Ru3Cu(11-20) surface [P-6m2, #187], 8.1 Å thick layer; DFT-PBEsol; work function Φ: 4.45 eV
indium monobismuthide (InBi), (100) film, thickness of about 12 Å, with substitution of the outermost Bi by P; DFT-PBEsol; work function Φ: 4.25 eV
NiFe(11-20) surface [R-3m, #166], 8.8 Å thick layer; PW91; work function Φ: 4.34 eV
PdPtS2(110) surface [Pmm2, #25], 6.0 Å thick layer; DFT-PBEsol; work function Φ: 5.47 eV
Tl [P63/mmc], (11-20) surface, 5.2 Å film; WC; work function Φ: 3.75 eV; vs measured: Tl (P63/mmc): work function 3.7 eV (average of many determinations)
TaNbC2 [P-6m2], (11-20) surface, 3.7 Å film; RPBE; work function Φ: 3.73 eV
Au2AgSn(11-20) surface [P-6m2, #187], 4.2 Å thick layer; optB88-vdW; work function Φ: 4.52 eV
TiVGe2Si2(110) surface [F222, #22], 4.2 Å thick layer; DFT-PBE; work function Φ: 4.54 eV
CuAl [P4/mmm], (110) surface, 10.3 Å film; RPBE+D3; work function Φ: 4.41 eV
Nb3Sn [Pm-3m], (111) surface, 7.2 Å film; DFT-PBEsol; work function Φ: 4.65 eV
tungsten digermanide (WGe2) [I4/mmm, #139], (100) face, 5.0 Å thick layer; DFT-PBEsol; work function Φ: 4.61 eV
Cu [Fm-3m], (111) surface, 10.3 Å film; RPBE; work function Φ: 4.45 eV; vs measured: work function 4.88 eV (fcc, single crystal, (111) face)
GeYSbTe4, sheet; rVV10 (remark: doubtful); work function Φ: 3.78 eV
TaMoN2(10-10) surface [P-3m1, #164], 9.9 Å thick layer; DFT-PBEsol; work function Φ: 4.34 eV
SrNi2As2(101) surface [I4/mmm, #139], 11.4 Å thick layer; DFT-PBEsol; work function Φ: 4.49 eV
TiMoRe2 [Fm-3m], (110) surface, 6.6 Å film; DFT-PBEsol; work function Φ: 4.43 eV